DFT results

## monoclinic ZrO2 (-111) surface after fluorination (18.0 × 10¹⁴ F atoms/cm²), surface Zr atom (bonded to 3 F and 4 O; 2.7 Å below the surface's top heavy atom; one of 3 alike)
r2SCAN ΔSCF on r2SCAN+rVV10 geometries results
remark: its lab check passed, but had no case like this; the surface is metastable, as it has a lower form; its calibration, in a metal, may not carry over; less sure for a transition metal in a compound
binding energy Eb of the zirconium 3d5/2 level with respect to the vacuum level on a scale anchored to one measured peak: 189.72 eV

## atomic F adsorbed on α-quartz SiO2(10-10) with 7.6 vicinal silanols per nm², coverage of 0.76 nm⁻²
r2SCAN+rVV10 results
remark: this method missed its lab check
E_ads (negative for stable adsorption): -1.04 eV
adsorption energy referenced to half a gas-phase F2 molecule: -0.17 eV

## zircon-type hafnium orthosilicate, Na interstitial defect
HSE06 results
remark: a lower state may be missing; the carriers may be the host's own; a further charge may be stable; this method missed its lab check
sole stable charge state: 1 e

## atomic nitrogen adsorbed on ruthenium (0001) with NH preadsorbed at 5.9 per nm², lateral cell area: 1.02 nm²
rev-vdW-DF2 results
remark: this method missed its lab check on clean surfaces
formation energy relative to NH3(g) and H2(g): 0.06 eV
change in adsorbate binding energy from the clean surface (positive = weakened, negative = strengthened): 0.43 eV